DFT results

rhombohedral ordered Sn0.1Si0.9 (R3m, no. 160); B3LYP (remark: doubtful); computed width of the largest electronic gap close to E_F 1.081 eV; computed HOMO-LUMO gap 1.081 eV
rhombohedral Li5NCl2 (R-3m, no. 166), O-on-N substitution (ON), 1 in every 4 substituted; PBE0 (remark: doubtful: the run may have ended in a false, metastable or unconverged electronic or spin state); computed width of the largest electronic gap close to E_F 3.406 eV; net μ_spin per cell 0.000 Bohr magnetons; maximum atom-resolved spin moment 0.000 Bohr magnetons
rhombohedral GeBiSbS4 (R3m, no. 160), neutral Sb antisite on the Ge site (SbGe), supercell size: 28 atoms; vdW-DF-C09; computed width of the largest electronic gap close to E_F 0.239 eV; computed HOMO-LUMO gap 0.000 eV
orthorhombic ordered Ge0.5Sn0.5O2 (Pmn21, no. 31), neutral Sn antisite on the Ge site (SnGe), supercell size: 24 atoms; PBE; computed width of the largest electronic gap close to E_F 1.369 eV; computed HOMO-LUMO gap 1.369 eV
tetragonal ordered LiCl0.5Br0.5 (P4/mmm, no. 123); HSE06@PBE; computed width of the largest electronic gap close to E_F 6.639 eV; computed HOMO-LUMO gap 6.639 eV
MoSeTe (P-3m1), under +1.2% of biaxial strain in the (0001) plane (on the ordered crystal's own axes); HSE06; computed width of the largest electronic gap close to E_F 0.855 eV; computed HOMO-LUMO gap 0.855 eV
rock-salt PbSe (Fm-3m), S substituting for Se, 1 in 16; mBJ; computed width of the largest electronic gap close to E_F 0.824 eV; computed HOMO-LUMO gap 0.824 eV [observed: undoped PbSe (rocksalt, Fm-3m): band gap 0.26 eV (direct)]
triclinic ordered AlAs0.5Sb0.5 (P1, no. 1), neutral missing Al atom (VAl) (site 1 of 6), supercell size: 24 atoms; RPBE+D3; computed width of the largest electronic gap close to E_F 0.253 eV; computed HOMO-LUMO gap 0.000 eV
WMoO6 (Pm); HSE06; computed width of the largest electronic gap close to E_F 2.634 eV; computed HOMO-LUMO gap 2.634 eV
trigonal ordered Ge0.25Si0.75 (P3m1, no. 156); LDA; computed width of the largest electronic gap close to E_F 0.323 eV; computed HOMO-LUMO gap 0.323 eV
rhombohedral ordered Mg0.2Zn0.8S0.2Se0.8 (R3m, no. 160); LDA; computed width of the largest electronic gap close to E_F 1.172 eV; computed HOMO-LUMO gap 1.172 eV
GeSb2S4 (R3m), neutral S vacancy (site 3 of 4), 28-atom cell; HSE06@PBE; computed width of the largest electronic gap close to E_F 0.267 eV; computed HOMO-LUMO gap 0.267 eV
orthorhombic ordered Sn2.25Si0.75O4 (C222, no. 21), neutral missing O atom (VO) (site 5 of 6), supercell size: 28 atoms; PBE; computed width of the largest electronic gap close to E_F 1.002 eV; computed HOMO-LUMO gap 0.126 eV
trigonal ordered In0.75Al0.25N (P3m1, no. 156); LDA; computed width of the largest electronic gap close to E_F 0.294 eV; computed HOMO-LUMO gap 0.294 eV
Al6InGeP6As2 (P1), middle pair; PBE; computed width of the largest electronic gap close to E_F 1.004 eV; computed HOMO-LUMO gap 0.000 eV
monoclinic strontium aluminum tantalate (C2/m, no. 12), Mg-on-Al substitution (MgAl), 1 in every 4 substituted; PBEsol; computed width of the largest electronic gap close to E_F 3.692 eV; computed HOMO-LUMO gap 0.000 eV